{"compound": "Mo₂CoAl", "space_group": "F-43m", "system": "using the Cr₂CoAl cell parameters", "method": "DFT-PBE", "remark": "doubtful", "density of states N(E) averaged over approximately EF ± 0.2 eV [states/eV per atom]": 0.428}
{"compound": "KLaTi₂O₆", "space_group": "P4/mmm", "system": "biaxially strained by -0.8% in the (001) plane", "method": "DFT-PBE", "(001) out-of-plane strain [%]": 0.604}
{"compound": "4H-Ag", "space_group": "P63/mmc", "system": "started as P63/mmc", "method": "GFN1-xTB (tight binding)", "energy relative to hcp [meV per atom]": -1.76}
{"compound": "Al₂Ru", "space_group": "Fm-3m", "method": "optB86b-vdW", "mean atomic volume [Å^3/atom]": 16.6}
{"compound": "CoAl2", "space_group": "I4/mmm", "method": "PET-OMat-S (machine-learned potential)", "mean atomic volume [Å^3/atom]": 12.9}
{"compound": "GeBiSbSe₄", "system": "2D slab", "method": "DFT-HSE06", "conduction band minimum below the vacuum level [eV]": 4.68}
{"compound": "hcp ruthenium", "space_group": "P6₃/mmc", "system": "pressure: 6 GPa", "method": "WC", "remark": "without LO-TO splitting", "highest Γ-point phonon frequency [cm-1]": 280}
{"compound": "Ga2AlBN4", "space_group": "Pm", "system": "on the lattice of In2AlBN4", "method": "DFT-r2SCAN", "average electron effective mass [m_0]": 0.23}
{"compound": "GeSiO₄", "space_group": "I-4", "system": "biaxially strained by +1.2% in the (110) plane", "method": "DFT-r2SCAN", "ΔE vs. the undeformed cell [meV per atom]": 0.750, "half-trace of the in-plane stress tensor (compression negative) [GPa]": 0.931}
{"compound": "Se", "space_group": "Pm-3m", "method": "DFT-PBE", "bulk elastic modulus [GPa]": 71, "measured": "Se (hexagonal, P3121): bulk modulus = 9.1 GPa (298 K)"}
{"compound": "CsLaSn2O6", "space_group": "I-42m", "method": "DFT-PBEsol", "average electron effective mass [m_0]": 0.31}
{"compound": "Al₄Zr₂C₅", "space_group": "R-3m", "system": "biaxially strained by +1.5% in the (0001) plane", "method": "TPSS", "density of states N(E) averaged over approximately EF ± 0.4 eV [states/eV per atom]": 0.170}